First-principles data

wurtzite AlN (P63mc), Re on Al's site, charge +2, spin 1, about C3v symmetry, nucleus: Al with 4 N at 1.86 to 1.95 Å, 3.19 Å from the atom with the most spin, mean of 6 alike by r2SCAN on HSE06 geometries (remark: the isotropic part lacks core polarization) -> isotropic ²⁷Al HFCC 10.6 MHz, b(²⁷Al) = (A_∥ − A_iso)/2 1.26 MHz